Simulation summary

YScGa in P4/nmm, (100) surface, 12.7 Å film
functional: PBEsol
surface energy: 1.3 J/m2

(11$\bar{2}$0) NaRhSe$_2$ surface in R$\bar{3}$m, 9.4 Å thick
functional: LDA
remark: doubtful: it includes the strain energy of another functional's geometry
surface energy: 1.0 J/m2

Ba2LaRh in P4/nmm, (100) surface, 10.2 Å film
functional: HISS+SOC
remark: doubtful: it includes the strain energy of another functional's geometry
surface energy: 0.6 J/m2

(11$\bar{2}$0) ordered Ga$_{0.75}$Al$_{0.25}$P$_{0.75}$Sb$_{0.25}$ surface in R3m, 6.0 Å thick
functional: r²SCAN
surface energy: 0.8 J/m2

(010) Cl$_6$CsV surface in C2/m, 17.2 Å thick
functional: WC
remark: doubtful: it includes the strain energy of another functional's geometry
surface energy: 0.0 J/m2

(110) AuBa$_2$Mg surface in P4/mmm, 11.4 Å thick
functional: r²SCAN
surface energy: 0.4 J/m2

(100) CoV$_{10}$ surface in C2/m, 10.4 Å thick
functional: PBEsol
surface energy: 3.2 J/m2

Ga2AlB2P5 in Cm, (010) surface, 5.3 Å film
functional: LDA
remark: doubtful: it includes the strain energy of another functional's geometry
surface energy: 1.2 J/m2